Calculated properties

| Crystal | System | Method | Remark | Length of the new Cu-O bond in the product [Å] |
|---|---|---|---|---|
| amorphous SiO2 with a surface OH concentration of 4.1 per nm² | reaction O-H* + O-Cu(hfac)* → (O)2Cu* + Hhfac (later ligand exchange; following O-H* + Cu(hfac)2 → O-Cu(hfac)* + Hhfac; the grafted Cu is bonded to one O and one OH of the surface), 1.45 nm² simulation cell | r2SCAN+rVV10 | may be largely strain; one patch of a glass that a learned potential made | 1.82 |